(101) U$_{2}$SbN$_{2}$ surface (#139), 3.6 Å film
functional: HISS
near-Fermi-level density of states (DOS, window half-width ≈ 0.2 eV): 0.208 states/eV per atom
spin polarization near the Fermi level: 55.96 %
maximum local spin moment: 1.478 μ_B

Mg$_{2}$Ge (#157), neutral germanium vacancy (site 2 of 2), 27-atom cell, Ge-rich
functional: WC
remark: doubtful: it includes the strain energy of another functional's geometry
formation energy E$_{f}$: 1.65 eV

Mg3Y3Hg3TlIn2 (Imm2)
functional: DFT-r2SCAN
cell volume per atom: 23.7 Å³/atom

YNi$_{4}$Al (#65), neutral yttrium vacancy, 36-atom cell, from the pure elements
functional: DFT-HSE06
remark: doubtful: it includes the strain energy of another functional's geometry
formation energy E$_{f}$: 4.87 eV